Computed values

Within PET-OMat-S (machine-learned potential), monoclinic Sn5SiC6 (space group Cm, #8) is found to have a volume per atom of 16 Å^3/atom. rhombohedral tin lead oxide Sn3PbO6 (space group R3, #146) was studied in SevenNet-0 (machine-learned potential), where its volume per atom equals 19 Å^3/atom. Within PET-OMAD-S (machine-learned potential), Ru3Ti2Al (space group P-3m1) is found to have a volume per atom of 14 Å^3/atom. CsRbY2Se4 (space group P-6m2) was studied in r²SCAN, where its volume per atom equals 32 Å^3/atom. rhombohedral platinum sulfide Pt3S2 (space group R32, #155) was studied in HSE06, where its volume per atom equals 17 Å^3/atom. monoclinic InAgSe2O8 (space group C2/m, #12) was studied in GGA-PBEsol, where its volume per atom equals 15 Å^3/atom. Pt5Pd (space group P2/m) was studied in EAM (force field), where its volume per atom equals 15 Å^3/atom. Within r²SCAN, trigonal Be6S5O (space group P31m, #157) is found to have a volume per atom of 13 Å^3/atom.